## polar orthorhombic (Pca21) Hf0.5Zr0.5O2 with Ga on 6.25% of the cation sites and Ta on 6.25% of the cation sites, stress-free, one quasi-random Hf14Zr14Ga2Ta2O64 cell, uniform polarization reversal through the tetragonal structure
LDA results
remark: not checked against measurements
polarisation switching barrier: 37.4 meV per formula unit
energy of the switched state referenced to the as-built state, dopants staying on the same sites: 2.3 meV per formula unit
switched charge density along c divided by two (Ps): 53.2 μC/cm2

## dissociation of adsorbed SiBrN(CH3)2 into SiN(CH3)2* and Br* on Si-terminated Mo3Si(110)
rev-vdW-DF2 results
remark: not checked against measurements
reaction energy with each species adsorbed separately: 0.14 eV

## monoclinic hafnium dioxide, hydrogen–fluorine complex (H_i–F_i), charge state 0
r²SCAN results
Q_O (Bader, single atom at r = 4.0 Å from the defect centre): -1.28 e
Q_O (Bader, single atom at r = 4.3 Å from the defect centre): -1.35 e
Q_O (Bader, single atom at r = 5.5 Å from the defect centre): -1.27 e

## amorphous In-Ga-Zn oxide (In:Ga:Zn = 2:1:1), O atom (neighbours Zn at 1.94 Å (which has 4 O), In at 2.05 Å (6 O), In at 2.11 Å (6 O)), defect-free, quenched sample 4, 1 eV broadening, energy scale calibrated to ZnO's measured peak
r2SCAN with half a core hole results
remark: such values missed their lab check; a learned potential made the glass
X-ray absorption onset E_onset at the O K edge (0.25 Mb criterion): 530.89 eV
absorption-weighted mean photon energy ⟨E⟩ at the O K edge from 528 to 548 eV: 538.87 eV
1st peak energy in O K-XANES (of 3 peaks): 533.5 eV
O K-edge photoabsorption peak location (no. 2 of 3): 537.4 eV
photon energy at the 3rd of 3 O K-edge absorption maxima: 542.5 eV

## wurtzite zinc(II) oxide (No. 186), cobalt-on-zinc substitution, charge +1, spin 2, about Cs symmetry, nucleus: Zn with 4 O at 1.96 to 2.03 Å, 3.23 Å from the atom with the most spin, mean of 2 alike
DD-PBE0 on HSE06 geometries results
zinc-67 nuclear quadrupole coupling constant (NQCC): 9.85 MHz
site spin magnetisation (Voronoi-cell integration): 0.004 electrons

## unsupported (001) nanosheet of 6 cation layers taken from the θ polymorph of Al2O3 (C2/m), indexed on a 11.8 × 2.9 × 5.6 Å cell, 2×1 cell, with 1 × (O replaced by 2 F) on each face per 34 Å² cell
one-shot HSE06 on r2SCAN+rVV10 orbitals and geometries results
remark: not checked against measurements; the k-mesh can miss a band edge
energy from the valence band maximum to the vacuum level (average of both surfaces): 8.16 eV
Eea averaged over the two sides: 3.17 eV
calculated energy gap (counting any surface states): 4.99 eV

## clean TiN(100) surface with an adsorbed Ir_2 cluster, putative global minimum, unreacted with the surface
PBEsol results
remark: the same calculation in r2SCAN+rVV10 missed its lab check
energy released per atom when isolated adatoms aggregate into the cluster (positive if exothermic): 0.58 eV
reaction energy for cluster(N) → cluster(N−1) + isolated adatom, all adsorbed: 1.17 eV
formation energy per atom relative to the bulk metal: 2.49 eV
average energy per atom needed to remove all atoms of the cluster from the surface to vacuum as free atoms: 5.88 eV

## the aqueous cleavage of the Ge-Sn bond of GeH3-SnH3 (a cluster model of GeSn) by F⁻, 3 further explicit waters, etchant at 1 mol/L, direct path with no adduct
DLPNO-CCSD(T)/CBS//B3LYP-D4 plus ωB97M-V/SMD solvation results
remark: this method missed its lab check
ΔGRC relative to isolated reactants (T = 25 °C): 35.0 kJ mol⁻¹
Gibbs energy of the first transition state relative to the separated reactants (Ge-F forms, Ge-O forms and Ge-Sn breaks, 25 °C): 124.7 kJ/mol
Gibbs energy with respect to the infinitely separated reactants of the intermediate with the bond cleaved and a new group attached to the centre at 25 °C: 116.9 kJ mol⁻¹
relative Gibbs energy of TS2 (hydrogen transfer, 25 °C, separated reactants as zero): 161.1 kJ mol⁻¹
Gibbs energy ΔG of the post-reactive complex relative to the reactants at infinite separation (25 °C): 93.7 kJ mol⁻¹